{"compound": "amorphous SiO2 with 1.4 free OH groups per nm²", "system": "recoil ejection of OH from the surface, single trajectory, recoil energy 8.042 eV, whole OH group kicked along the outward surface normal, 1 O–Si bond to the surface, group's O atom 0.11 Å below the topmost atom, 1.45 nm² cell, 0 K", "method": "r2SCAN molecular dynamics", "remark": "a learned potential made the glass", "largest displacement of any substrate atom when the OH fragment breaks free of the surface [angstrom]": 1.04}
{"compound": "(111) face of silicon with every top atom singly terminated by hydrogen and a subsequent HCl loading of 2.6 nm⁻²", "system": "recoil ejection of SiCl3 from the surface, single trajectory, recoil energy 4.052 eV, whole SiCl3 group kicked along the outward surface normal, 1 Si–Si bond to the surface, group's Si atom 0.82 Å below the topmost atom, 1.15 nm² cell, 0 K", "method": "r2SCAN molecular dynamics", "largest displacement of any substrate atom when the SiCl3 fragment breaks free of the surface [angstrom]": 0.42}
{"compound": "Si0.5Ge0.5(100)-(2×1), with one H on each dimer atom, then modified (H replaced by F: 6.5 per nm²)", "system": "recoil ejection of SiF3 from the surface, single trajectory, recoil energy 3.594 eV, whole SiF3 group kicked along the outward surface normal, 1 Si–Ge bond to the surface, group's Si atom 0.98 Å below the topmost atom, 1.22 nm² cell, 0 K", "method": "r2SCAN molecular dynamics", "largest displacement of any substrate atom when the SiF3 fragment breaks free of the surface [angstrom]": 0.82}
{"compound": "rearranged form of amorphous Si3N4 with NH2 and NH, then modified (added HCl: 5.2 per nm²)", "system": "recoil ejection of NH4 from the surface, kick along the outward normal to the group NH4 as a whole, which has no covalent bonds to the surface and whose N lies 1.01 Å below the highest atom, 1.16 nm² cell at 0 K, one trajectory after a recoil of 5.975 eV", "method": "r2SCAN molecular dynamics", "remark": "a learned potential made the glass", "largest displacement of any substrate atom when the NH4 fragment breaks free of the surface [angstrom]": 0.14}
{"compound": "Ge(111), with one H on each top Ge atom", "system": "recoil ejection of GeH from the surface, kick along the outward normal to the group GeH as a whole, which has 3 Ge-Ge bonds to the surface and whose Ge lies 1.55 Å below the highest atom, 1.25 nm² cell at 0 K, one trajectory after a recoil of 7.214 eV", "method": "r2SCAN molecular dynamics", "largest displacement of any substrate atom when the GeH fragment breaks free of the surface [angstrom]": 0.56}
{"compound": "rearranged form of bare monoclinic HfO2(001)", "system": "recoil ejection of Hf from the surface, PKA: Hf with 5 Hf–O bonds to the surface, depth from topmost atom: 0.92 Å, E_PKA = 15.09 eV, direction: outward normal, cell: 1.06 nm², temperature: 0 K, one trajectory", "method": "r2SCAN molecular dynamics", "remark": "may be off, as the trajectory didn't conserve energy well", "largest displacement of any substrate atom when the HfO2 fragment breaks free of the surface [angstrom]": 0.47}
{"compound": "initially bare TiN(100), then modified (N replaced by 2 O: 1.4 per nm²)", "system": "recoil ejection of TiO from the surface, kick along the outward normal to the group TiO as a whole, which has 4 Ti-N and 1 Ti-O bonds to the surface and whose Ti lies 1.65 Å below the highest atom, 0.71 nm² cell at 0 K, one trajectory after a recoil of 7.51 eV", "method": "r2SCAN molecular dynamics", "largest displacement of any substrate atom when the TiO fragment breaks free of the surface [angstrom]": 0.20}